At the PET-OMat-S+D3(BJ) (machine-learned potential) level, orthorhombic Bi2Se3 shows a highest zone-center phonon frequency of the computed cell of 184.1 cm^-1.

According to SevenNet-l3i5 (machine-learned potential), Al3InO4 (Amm2) has a highest zone-center phonon frequency of the computed cell of 640.7 cm^-1.

According to PBEsol, In2SnTe5 (indium tin telluride) (P1) has a highest zone-center phonon frequency of the computed cell of 178.4 cm^-1.

At the PET-OMat-S (machine-learned potential) level, MnCdTe2 (manganese cadmium telluride) (P-4m2) shows a highest zone-center phonon frequency of the computed cell of 178.4 cm^-1 and an energy of mixing ΔE_mix (reference states: CdTe and MnTe, both in space group F-43m) of -23.05 meV/atom.

According to PET-OMAD-S+D3(BJ) (machine-learned potential), BiSBr (P-1) has a highest zone-center phonon frequency of the computed cell of 287.4 cm^-1.

At the PBEsol level, AuAlS2 (gold aluminum sulfide) (R-3m) shows a highest zone-center phonon frequency of the computed cell of 472.5 cm^-1.

According to HSE06, Ba3As2P4N8O6 (P-1) has a highest zone-center phonon frequency of the computed cell of 1208 cm^-1 and an energy of mixing ΔE_mix (reference states: Ba3P6N8O6 and Ba3As6N8O6, both in space group P-3) of -1.920 meV/atom.

According to r2SCAN+rVV10, RuAlCl6 (ruthenium aluminum chloride) (R-3m) (uniaxially strained by +2% along [0001], zero transverse strain) (remark: not the ground state) has a highest zone-center phonon frequency of the computed cell of 395.4 cm^-1, a maximum spin magnetic moment on a single atom of 0.765 Bohr magnetons, a strain-induced change in total energy of 2.724 meV/atom and an axial stress under uniaxial loading (tensile positive) of 1.438 GPa.

According to PBEsol, Cs2FrI3Cl6 (C2/m) has a highest zone-center phonon frequency of the computed cell of 264.5 cm^-1 and an energy of mixing ΔE_mix (reference states: FrICl2 and CsICl2, both in space group R-3m) of 0.137 meV/atom.

At the r2SCAN level, Mg3BeSeTe2S (Cm) shows a highest zone-center phonon frequency of the computed cell of 445.6 cm^-1.

At the SevenNet-l3i5 (machine-learned potential) level, intermetallic ScPdAg (Fmm2) shows a highest zone-center phonon frequency of the computed cell of 218.1 cm^-1.

At the MACE-MPA-0 (machine-learned potential) level, ZrScLaMgO (Pmmm) shows a highest zone-center phonon frequency of the computed cell of 396.9 cm^-1.